Simulation summary

Q: What does HSE06 ΔSCF give for a Ge atom (bonded to 4 O at 1.75 to 1.76 Å; 4.2 Å into the amorphous GeO2 from the interface) in a stack of GeO$_2$/Ge(001) system with nitrogen incorporation (remark: atoms' shifts narrowly missed their lab check; one small model of the interface; includes this model's interface dipole)?
A: The Ge 2p binding energy shift relative to the average inside the Ge layer is 2.51 eV.

Task: estimate the r2SCAN with spin–orbit coupling result for CoSb2 in Pnnm (r2SCAN structure, axes c < a < b).
Answer: Sharvin conductance per unit area through the (111) plane 0.356 ×10¹⁵ S/m²

Task: estimate the r2SCAN result for an O atom (bonded to 1 Ga and 3 Zn; to 1 Ga and 2 Zn without the defect; 3.25 Å from the defect) at interstitial H (charge -1; as a hydroxyl; nearest metals Zn at 2.5 Å, Zn at 2.6 Å, Zn at 2.6 Å, In at 2.9 Å and In at 2.9 Å) in amorphous multicomponent oxide with In, Ga and Zn cations in a mole ratio of 5:1:3 (remark: not checked against measurements; a learned potential made the glass; metals trap two of the electrons, and in HSE06 such forms are almost never as stable as charge +1; includes a lasting rearrangement of the glass; without the cell's charged background, about 0.2 eV higher per unit of positive charge; with the core hole its sign may differ).
Answer: initial-state ΔBE(O 1s) vs. the O mean in the defect-free film -0.30 eV and initial-state contribution to the O 1s binding energy shift, referenced to the same atom with no defect present -0.30 eV

Q: What does r2SCAN on r2SCAN+rVV10 geometries give for a freestanding Hf$_{0.5}$Zr$_{0.5}$O$_2$ membrane with (001) faces and 6 cation layers, derived from the polar oIII polymorph (Pca2_1) (polar axis c, Hf and Zr in alternate planes, 1×2 cell, with 2 × (OH⁻ added on the positive face and H⁺ added on the negative face), doped with 2 Gd for Hf and 1 O vacancy per 53 Å² cell, dopants in the outermost cation layer at the polarization's positive face) (remark: not checked against measurements; includes a lasting rearrangement of the host; sensitive to the arrangement of H)?
A: The ΔE$_{vac}$(doped) − ΔE$_{vac}$(undoped) with ΔE$_{vac}$ taken as positive minus negative polar face is 0.02 eV.

Q: What does rev-vdW-DF2 give for the reaction Ni(CH2CHCH2)(Cp)* → Ni(CH2CHCH2)* + (Cp)* on Ni/Si-terminated NiSi(111) (remark: this method puts whole depositions too far uphill)?
A: The reaction energy at infinite separation of the adsorbed species is -2.33 eV.

Q: What does optB88-vdW//r2SCAN+rVV10 give for the reaction O-[C3H9Si]* + Hf(NMe2)4 → O-Hf(NMe2)3* + [C3H9Si]NMe2 (Hf(NMe2)4 = tetrakis(dimethylamido)hafnium) at a full inhibitor layer of hexamethyldisilazane (bound by SiMe3(NHSiMe3) + H* → SiC3H9* + SiC3H11N; 2.5 per nm²) on amorphous HfO$_2$ with 6.7×10¹⁴ OH/cm² (1.19 nm² cell) (remark: not checked against measurements; one patch of a glass that a learned potential made; other bonds change too)?
A: The reaction energy from the separated reactants to the adsorbed products is -0.54 eV and the energy of the separated products relative to the separated reactants is -0.29 eV.

Task: estimate the r2SCAN+rVV10 on rescaled rev-vdW-DF2 geometries result for substitutional P at the Pt site 1.0 Å below the Si-terminated PtSi(011) surface (axes b < a < c, P relaxes off the site) (remark: the same calculation in rev-vdW-DF2 missed its lab check on pure metals).
Answer: E$_{subst}$ for P replacing Pt, with μ(P) = E(PH$_3$, gas) − (3/2)E(H$_2$, gas) and μ(Pt) = E(solid Pt) per atom 1.37 eV and segregation energy ΔE$_{seg}$ referenced to a like site 4.0 Å beneath the surface (negative values favour this site) -1.35 eV

Task: estimate the r2SCAN-D4//ωB97X-D3(BJ) result for the electron-induced fragmentation of gas-phase ScH into H⁺, a neutral scandium atom and 2 outgoing electrons (remark: not checked against measurements; a ground state's spin is unsure).
Answer: E$_{th}$ (thermochemical, 0 K) 16.17 eV

Q: What does r2SCAN + a Boltzmann size-effect model give for D019 MoRh$_3$ in P6$_3$/mmc ((10-11) top surface, current along [-12-10], single crystal with fully diffuse surfaces) (remark: not checked against measurements; its bulk resistivity comes from a calculation that missed its lab check)?
A: The resistivity of a 5 nm wide square wire at 295 K is 39.4 micro-ohm cm, the resistivity of a 10 nm wide square wire at 295 K is 29.8 micro-ohm cm and the resistivity of a 20 nm wide square wire at 295 K is 24.8 micro-ohm cm.

Q: What does CCSD(T)//ωB97X-D3(BJ) give for the gas-phase dissociative electron attachment e⁻ + tBuNH2 → tBu + NH2⁻ (parent molecule: tert-butylamine) (remark: not checked against measurements)?
A: The E$_{th}$ (thermochemical, 0 K) is 2.90 eV.

Task: estimate the harmonic transition-state theory on rev-vdW-DF2 result for the reaction SiHI2* → SiI2* + H* on Co/Si-terminated CoSi2(110) (remark: this method missed its lab check on barriers).
Answer: decadic logarithm of the forward rate coefficient in s⁻¹ at 200 °C 10.9, decadic logarithm of the forward rate coefficient in s⁻¹ at 300 °C 11.3 and decadic logarithm of the forward rate coefficient in s⁻¹ at 400 °C 11.6

Task: estimate the scalar-relativistic r2SCAN result for an isolated neutral Na–Ca atom pair (lowest electronic state found).
Answer: energy separation of the two lowest-lying electronic configurations found at an internuclear distance of 2 Å 0.48 eV, energy separation of the two lowest-lying electronic configurations found at an internuclear distance of 2.2 Å 0.33 eV, energy separation of the two lowest-lying electronic configurations found at an internuclear distance of 2.4 Å 0.10 eV, energy separation of the two lowest-lying electronic configurations found at an internuclear distance of 2.6 Å 0.12 eV, energy separation of the two lowest-lying electronic configurations found at an internuclear distance of 2.8 Å 0.31 eV and energy separation of the two lowest-lying electronic configurations found at an internuclear distance of 3 Å 0.47 eV

Task: estimate the harmonic transition-state theory on r2SCAN+rVV10//rev-vdW-DF2 result for the elementary step CH$_2$N* → CH$_2$* + N* at the Al/Sc-terminated (111) surface of Al$_3$Sc (remark: the same calculation in rev-vdW-DF2 missed its lab check on barriers).
Answer: decadic logarithm of the forward rate coefficient in s⁻¹ at 200 °C 1.1, decadic logarithm of the forward rate coefficient in s⁻¹ at 300 °C 3.2, decadic logarithm of the forward rate coefficient in s⁻¹ at 400 °C 4.6 and log10(k$_{rev}$/s⁻¹) at 300 °C, per site at unit coverages -4.4

Q: What does rev-vdW-DF2 give for the (10-11) surface of WAl$_5$ in P6$_3$22 (outer planes as cut: Al/Al/Al/Al at depths of 0.0/0.3/0.6/1.0 Å, number 2 by rising energy of 3 such terminations, which differ deeper down) (remark: not checked against measurements)?
A: The surface energy σ (at mid-range chemical potentials) is 1.59 J/m^2, the surface energy σ (Al-poor limit) is 1.58 J/m^2 and the surface energy σ (Al-rich limit) is 1.60 J/m^2.

Task: estimate the transition-state theory on optB88-vdW//r2SCAN+rVV10 result for the reaction O-H* + HfCp(NMe2)3 → O-Hf(C5H5)(NMe2)2* + HNMe2 (HfCp(NMe2)3 = (cyclopentadienyl)tris(dimethylamido)hafnium) at a full inhibitor layer of bis(dimethylamino)dimethylsilane (bound by SiMe2(NMe2)2 + H* → SiC4H12N* + C2H7N; 2.1 per nm²), less one molecule per cell, on amorphous SiO$_2$ with 4.1×10¹⁴ OH/cm² (1.45 nm² cell, gas at 10 Pa) (remark: not checked against measurements; one patch of a glass that a learned potential made; the reference layer relaxed to a lower form; the slab has a lower form; with estimated vibrations).
Answer: lg(r$_{net}$ / s⁻¹) per site, competing pathways excluded, T = 150 °C 4.1, lg(r$_{net}$ / s⁻¹) per site, competing pathways excluded, T = 250 °C 4.1 and lg(r$_{net}$ / s⁻¹) per site, competing pathways excluded, T = 350 °C 4.0

Task: estimate the r2SCAN result for rock salt-type Al$_{0.67}$Sc$_{0.33}$N:Y (12.5% of cations) (stress-free, one quasi-random Al26Sc16Y6N48 cell) (remark: the same calculation in r2SCAN+rVV10 missed its lab check).
Answer: energy above the wurtzite phase 175.5 meV per formula unit